Simulation summary

When BaY3(BO3)4 [R32] is calculated with r2SCAN meta-GGA, the magnetic moment is 0.05 μ_B/atom.